Computed values

Q: What does r²SCAN+D3(BJ)-ATM+SOC give for the neutral Sc vacancy (V_Sc) in tetragonal Ag3Sc2 in No. 139 (25-atom simulation cell, Sc-rich chemical potentials) (remark: doubtful: it includes the strain energy of another functional's geometry)?
A: The formation energy is 2.38 eV.

Task: estimate the DFT (PBEsol) result for the neutral Zr vacancy (V_Zr) (site 1 of 2) in rhombohedral La4O12Zr3 in No. 148 (38-atom supercell, elemental reference states).
Answer: formation energy 16.08 eV

Task: estimate the DFT (PBEsol) result for a neutral Ge-on-Te antisite defect (Ge_Te) in orthorhombic Ge2La5Te in No. 69 (32-atom supercell, elemental reference states).
Answer: formation energy 1.35 eV

Q: What does PET-OMat-S (machine-learned potential) give for the neutral Pd vacancy (V_Pd) (site 1 of 4) in tetragonal CrPd9Ta2 in No. 123 (24-atom supercell, elemental reference states)?
A: The formation energy is 2.12 eV.

Task: estimate the DFT (PBEsol) result for a neutral P vacancy (site 4 of 4) in GaAl5P4As2 in P3m1 (36-atom cell, from the pure elements).
Answer: formation energy 4.00 eV

Q: What does DFT (PBEsol) give for a neutral Li interstitial defect (Li_i) in orthorhombic tantalum pentoxide (Ta2O5) in No. 65 (28-atom supercell, elemental reference states)?
A: The formation energy is -1.42 eV.

Q: What does DFT (PBEsol) give for a neutral Xe interstitial defect (Xe_i) in hexagonal Al3Pd5 in No. 193 (32-atom simulation cell, Al-rich chemical potentials)?
A: The formation energy is 6.25 eV.

Task: estimate the DFT (r2SCAN) result for a neutral Cu-on-Au antisite defect (Cu_Au) (next to 1 Au, 1 Cu and 6 Sn) in trigonal Au2CoCuSn4 in No. 156 (32-atom supercell, elemental reference states).
Answer: formation energy 0.39 eV

Q: What does vdW-DF3-opt2 give for a neutral Li interstitial in Pb5CdS3Se3 in Pmm2 (24-atom cell, from the pure elements)?
A: The formation energy is -0.32 eV.

Q: What does TM give for the neutral Li vacancy (V_Li) in monoclinic Cs2Li2Se4Th in No. 12 (27-atom supercell, elemental reference states) (remark: doubtful: it includes the strain energy of another functional's geometry)?
A: The formation energy is 3.28 eV.

Q: What does DFT (r2SCAN) give for a neutral F interstitial defect (F_i) in orthorhombic molybdenum trioxide (MoO3) in No. 52 (32-atom simulation cell, O-rich chemical potentials) (remark: doubtful: it includes the strain energy of another functional's geometry)?
A: The formation energy is 0.80 eV.

Task: estimate the revTPSS result for a neutral Ge-on-Si antisite defect (Ge_Si) in hexagonal GeSiSn2 in No. 186 (32-atom supercell, elemental reference states) (remark: doubtful: it includes the strain energy of another functional's geometry).
Answer: formation energy -0.30 eV

Q: What does r²SCAN+D3(BJ) give for a neutral S vacancy in Hf2TiSSe5 in P3m1 (36-atom cell, from the pure elements)?
A: The formation energy is 4.72 eV.

Q: What does DFT (PBEsol) give for the neutral Si vacancy (V_Si) in tetragonal Rh2SiTi in No. 139 (32-atom supercell, elemental reference states)?
A: The formation energy is 2.37 eV.

Q: What does r²SCAN+D4 give for a neutral Cu vacancy (next to 1 Ca, 12 Cu and 1 Si) in CaCu11Si in P-1 (26-atom cell, from the pure elements)?
A: The formation energy is 1.02 eV.

Q: What does MACE-MPA-0 (machine-learned potential) give for a neutral Se-on-S antisite defect (Se_S) in monoclinic PSSc4Se2 in No. 10 (32-atom supercell, elemental reference states)?
A: The formation energy is 0.60 eV.